monoclinic TiMn2P12 [#15]; r²SCAN; bulk elastic modulus 127 GPa
hexagonal HfSe [#194]; r²SCAN; abs. cross section per particle volume (small sphere in water, 400–700 nm) 16 μm²/μm³; abs. cross section per particle volume (small sphere in water, 700–1350 nm) 5.7 μm²/μm³